Crystal	Symmetry	Case	Method	Remark	Result
amorphous indium gallium zinc oxide with an atomic ratio of In:Ga:Zn = 2:2:1	-	In atom (bonded to 6 O at 2.07 to 2.25 Å), quenched, defect-free, sample ID 7	LAK on r2SCAN geometries	such values missed their lab check, which had only other elements; a learned potential made the glass	¹¹⁵In NQCC (C_Q) -141 MHz
gaseous HfCpH2	-	name: (cyclopentadienyl)dihydridohafnium	ωB97X-D3(BJ)	-	q_Hirshfeld(Hf) 0.46 e; Hirshfeld partial charge on the cyclopentadienyl (Cp) ligand -0.03 e; lowest Hirshfeld charge q(H) of any H atom bonded only to the central Hf -0.22 e; highest Hirshfeld atomic charge of a terminal hydrogen bound to the central hafnium -0.21 e; Hirshfeld spin population on the Hf atom 0.84; sum of Hirshfeld atomic spin populations over the Cp ligand 0.14
model of the native oxide film on cobalt, wurtzite CoO(0001) with bridging OH at a surface density of 5.7 nm⁻²	-	bis(ethylcyclopentadienyl)ruthenium adsorbed on a full inhibitor layer of butanethiol (bound by BuSH + OH* → C4H9S* + H2O; 5.7 per nm²), 1.40 nm² supercell	r2SCAN+rVV10	-	shortest C–H distance between the molecule and an inhibitor (C in the molecule, H in the inhibitor) 2.65 Å; height of the precursor's Ru relative to the undisturbed layer's topmost non-H atom 3.6 Å; net charge of the adsorbed molecule by Bader charge analysis 0.01 e
alpha-Al2O3	R-3c	interstitial H next to interstitial O, charge 0, spin 1/2, about C1 symmetry, nucleus: O with 2 Al at 1.80 to 1.89 Å and 1 O at 1.86 Å, part of the defect and with the most spin	r2SCAN on HSE06 geometries	this charge is never the stable one	¹⁷O quadrupole coupling constant -7.75 MHz; spin density integrated over the atom's Voronoi cell 0.576 electrons
gas-phase dissociative electron attachment e⁻ + Ir(NMe2)3 → Ir(NMe2)2⁻ + NMe2	-	-	PBE0-D3(BJ)//ωB97X-D3(BJ)	not checked against measurements	reaction threshold energy from thermochemistry at 0 K 1.95 eV
a free-standing (110) film of 4 cation layers cut from rutile (P42/mnm) TiO2	-	2×1 cell, with 4 HF taken up on each face per 38 Å² cell	PBEsol on r2SCAN+rVV10 geometries	not checked against measurements; these methods wrongly put other TiO2 phases below rutile	total energy minus the energies of bulk rutile (P42/mnm) and isolated HF at 0 K -305.2 meV per cation
regular Zn-O bond near the a-HfO2/a-InGaZnO4 interface	-	0.4 Å into the amorphous HfO2 from interface 1, total charge 0, reaction: Zn-O + H2 → Zn-H + H-O	RPBE	one path at one site in one model; the products have a lower arrangement; not checked against measurements	final-state energy relative to the isolated neutral site and gas-phase H2 2.21 eV
amorphous In-Ga-Zn oxide (In:Ga:Zn = 5:1:3)	-	In atom (bonded to 6 O; 3.50 Å from the defect) at interstitial H (charge -1; as a hydroxyl; nearest metals Zn at 2.3 Å, Zn at 2.6 Å, Zn at 2.6 Å, In at 2.7 Å and Ga at 3.0 Å)	LAK on r2SCAN geometries	such values missed their lab check, which had only other elements; a learned potential made the glass; it may ionize in a larger cell; metals trap two of the electrons, and in HSE06 such forms are almost never as stable as charge +1	¹¹⁵In NQCC (C_Q) -140 MHz
gas-phase reaction Te(OMe)2 + H2O → Te(OH)(OMe) + MeOH	-	-	r2SCAN-D4//PBE0-D3(BJ)	not checked against measurements; the barrier from the reactants' complex may be much higher	enthalpy of activation, ΔH‡, at T = 298 K for a single step, with separated reactants as the zero of enthalpy 33.7 kJ mol⁻¹
hydroxylated m-ZrO2(-111) with 4.5 bridging OH/nm²	-	reaction C5H7O2* + H2 → Hacac + H* at a full inhibitor layer of acetylacetone (enol) (bound by Hacac + OH* → C5H7O2* + H2O; 3.0 per nm²), supercell area 1.33 nm², p_gas = 10 Pa	transition-state theory on HSE06-D3(BJ)//r2SCAN+rVV10	r2SCAN+rVV10 missed its lab check on layers' densities and losses	Arrhenius activation energy at 250 °C, relative to the adsorbed state 2.22 eV; log10(k/s⁻¹) from the adsorbed state at 250 °C -9.6; log10(k_−1/s⁻¹) for the reverse step at 250 °C 11.7; log10 of the reaction probability at 250 °C -23.9
the gas-phase dissociative electron attachment e⁻ + PtBr2 → PtBr + Br⁻	-	-	ωB97M-V//ωB97X-D3(BJ)	not checked against measurements	reaction threshold energy from thermochemistry at 0 K -0.48 eV
H interstitial near the interfaces of Hf0.5Zr0.5O2 on SiO2 on Si(001)	-	1.0 Å into Si, measured from interface 1, the upper (001) Si face in contact with SiO2, 2 Si bonds (q = +1), 1 Si bonds (q = -1)	HISS	one site in one model; not converged with the cell's size; its depth differs with its charge; the same calculation in HSE06 missed its lab check	trap energy ET − EV for the +1/-1 transition, referenced to the Si valence band 0.97 eV
gas-phase reaction BMe2(NEt2) → BHMe2 + EtN=CHMe	-	-	transition-state theory on PBE0-D3(BJ)	not checked against measurements	log10[k∞(200 °C)/s⁻¹] -12.5; log10[k∞(300 °C)/s⁻¹] -7.9; log10[k∞(400 °C)/s⁻¹] -4.7
SnYZn	P63/mmc	DFT-r2SCAN optimised crystal structure	DFT-HSE06	-	ρλ along the a axis at constant λ 47.8 ×10⁻¹⁶ Ω m²; product of bulk resistivity and electron mean free path for current along c, with constant mean free path 85.0 ×10⁻¹⁶ Ω m²; ρλ product (constant mean free path, from the direction-averaged conductivity) 56.0 ×10⁻¹⁶ Ω m²
amorphous In-Zn oxide (In:Zn = 1:2)	-	Zn atom (bonded to 5 O; 3.81 Å from the defect) at an O vacancy (charge +2; the missing O was bonded to 3 In and 2 Zn; nearest metals Zn at 2.2 Å, In at 2.4 Å, In at 2.4 Å, Zn at 2.4 Å and In at 2.6 Å)	HSE06 on r2SCAN geometries	such values missed their lab check; a learned potential made the glass; the sign means little, as η is near 1	nuclear quadrupole coupling constant C_Q of ⁶⁷Zn -30.9 MHz
low-density amorphous InGaZnO4 (5.24 g/cm³)	-	O atom (bonded to 2 Ga and 1 Zn; 3.15 Å from the defect) at an O vacancy (charge +2; the missing O was bonded to 1 In and 2 Ga; nearest metals Ga at 1.9 Å, Ga at 2.2 Å, In at 2.7 Å, Ga at 3.2 Å and Zn at 3.5 Å)	DFT-r2SCAN	not checked against measurements; a learned potential made the glass; without the cell's charged background, about 0.2 eV higher per unit of positive charge; with the core hole its sign may differ	initial-state ΔBE(O 1s) vs. the O mean in the defect-free film 0.40 eV; O 1s BE shift (initial state only, same atom, defective minus pristine) 0.08 eV
EtSH adsorbed on bare Ge(100), with buckled dimers (p(2×2))	-	undissociated, 0.78 molecules/nm²	ωB97M-V//r2SCAN+rVV10	the same calculation in r2SCAN+rVV10 missed its lab check	Ead (negative values indicate attraction to the surface) -1.19 eV
fluorinated wurtzite ZnO(10-10), with 11.9 F per nm²	-	reaction Zn* + 2 F* + 2 CH4(g) → Zn vacancy + Zn(CH3)2(g) + 2 HF(g) at a top Zn atom (originally bonded to 4 F and 1 O), 1.34 nm² cell	r2SCAN+rVV10	this method missed its lab check on which materials etch; the surface is metastable, as it has a lower form	overall reaction energy per atom removed 4.56 eV
gaseous Zn(OH)(iPr-amd)⁺	-	doublet, cation of: (N,N'-diisopropylacetamidinato)(hydroxo)zinc	ωB97X-D3(BJ)	-	q_Hirshfeld(Zn) 0.61 e; Hirshfeld charge on the hydroxyl group -0.28 e; Hirshfeld charge on the N,N'-diisopropylacetamidinato ligand 0.68 e; Hirshfeld spin population on the Zn atom 0.01; Hirshfeld spin population of the OH ligand 0.00; Hirshfeld spin population on the N,N'-diisopropylacetamidinato ligand 0.99
F-covered Si(100)-p(2×1) with all dimers doubly occupied (one F per dimer Si)	-	surface Si atom (bonded to 3 Si, and to Cl of the adsorbate; 1.5 Å below the adsorbate-free surface's top heavy atom) beside reacted BCl3 (split into BCl2F (with F from the slab, with no bond to the surface) and Cl (on Si)), adsorption density 0.85 nm⁻²	r2SCAN ΔSCF on r2SCAN+rVV10 geometries	its lab check passed, but had no case like this; other products may be lower	BE(Si 2p3/2) relative to E_vac of the surface prior to adsorption (single-line experimental calibration) 106.41 eV; Si 2p3/2 BE shift from the substrate signal 0.87 eV; Si 2p3/2 CLS in the initial-state approximation, relative to the substrate peak 0.61 eV; final-state component of the Si 2p3/2 CLS (referenced to the substrate line) 0.26 eV
the reaction SiHCl* → SiH* + Cl* on Co/Si-terminated CoSi(100)	-	-	r2SCAN+rVV10//rev-vdW-DF2	not checked against measurements; the slab's lower magnetic state isn't used	energy of reaction with all species adsorbed separately 0.20 eV
regular Si-O bond near the a-SiO2/a-InGaZnO4 interface	-	0.1 Å into the amorphous InGaZnO4 from interface 2, total charge 0, reaction: Si-O + H2 → Si-H + H-O	r2SCAN+rVV10	one path at one site in one model; an end point may not be fully relaxed; the path dips below its end; the products have a lower arrangement; not checked against measurements	final-state energy relative to the isolated neutral site and gas-phase H2 1.42 eV
4H-CSi	-	antimony incorporated on the silicon sublattice, at the 2b Wyckoff position with 4 C nearest neighbours, average distance 1.89 Å	DD-RSH-CAM	a further charge may be stable; this method missed its lab check	highest stable charge state 1 e; lowest thermodynamically stable charge state 0.00 e
β-Si3N4(0001) terminated with 6.0 NH2 and 6.0 NH groups per nm²	-	reaction N-H* + N-SiH3* → (N)2SiH2* + H2 (later ligand exchange; following N-H* + SiH3(NiPr2) → N-SiH3* + HNiPr2; the grafted Si is bonded to one NH of the surface), 1.50 nm² surface cell	r2SCAN+rVV10	not checked against measurements	ΔE to the non-interacting products (reaction energy) 0.06 eV; surface reaction energy excluding product desorption 0.00 eV; desorption energy of the gaseous product 0.06 eV
polar orthorhombic (Pca21) ZrO2 with Al on 3.12% of the cation sites, Ga on 3.12% of the cation sites and compensating vacancies on 1.56% of the O sites	-	stress-free, one quasi-random Zr30AlGaO63 cell, single domain, axis 1 the long one and 3 along the polarization as counted from fluorite	r2SCAN+rVV10	not checked against measurements	stress-form piezoelectric constant (e31) -1.51 C/m2; stress-form piezoelectric constant (e32) -2.12 C/m2; stress-form piezoelectric constant (e15) -0.23 C/m2; stress-form piezoelectric constant (e24) 1.06 C/m2
gadolinium-doped HfO2 in the polar Pca2_1 phase, Gd on 6.25% of cation sites with compensating V_O on 1.56% of O sites	-	one Hf30Gd2O63 quasi-random supercell as a single-domain (111) film, equibiaxial strain of -1%, Voigt axes set with 1 on the long axis and 3 on the polarization vector counted from the fluorite structure	r2SCAN+rVV10	-	clamped-ion contribution to the piezoelectric constant e33 0.59 C/m2; ion-relaxation contribution to e33 -2.09 C/m2; clamped-ion component C33 of the elastic tensor 453 GPa
baddeleyite-type HfO2 (P21/c) containing compensating V_O on 3.12% of the O sublattice and 12.5% Al (cation basis) that fills in turn neighboring cation planes whose normal is the polar phase's b axis	-	unstrained Hf28Al4O62 supercell	DFT-HSE06	not checked against measurements	average high-frequency dielectric constant ε∞ 4.07
Rh–acac bond cleavage on Rh(211) (Rh(acac)(CO)2* → Rh(CO)2* + acac*)	-	acac: acetylacetonate	rev-vdW-DF2	this method puts whole depositions too far uphill	energy of reaction with all species adsorbed separately -0.29 eV
MeNH2 adsorbed on bare Ru(0001)	-	undissociated, 0.99 molecules/nm²	RPBE	-	min. d(N–Ru), adsorbate N to surface Ru 2.27 Å
gaseous MnCp(OH)	-	name: (cyclopentadienyl)(hydroxo)manganese	ωB97X-D3(BJ)	-	shortest center-to-ligand Mn-C distance 2.354 Å; longest Mn(center)–C(ligand) distance 2.366 Å; Mn–O distance 1.847 Å; Cp(centroid)–Mn–O angle 174 deg
low quartz (O2Si)	-	scandium incorporated on the silicon sublattice, spin state with total moment 2 μB for defect charge +1 and 1 μB for defect charge 0, metastable form of the defect at charge +1	DFT-r2SCAN	the same atoms are lower as another defect; one charge would lose its carrier to a band; from an extrapolated curve; such values missed their lab check	reorganisation energy λ for q = +1, starting at the q = 0 equilibrium geometry 0.40 eV; Huang–Rhys factor in charge state +1, starting from the geometry of charge state 0 5.6
gas-phase dissociative electron attachment e⁻ + C6H5I → C6H4I⁻ (SMILES Ic1[c]cccc1) + H	-	parent molecule: iodobenzene	CCSD(T)//ωB97X-D3(BJ)	not checked against measurements	reaction threshold energy from thermochemistry at 0 K 2.99 eV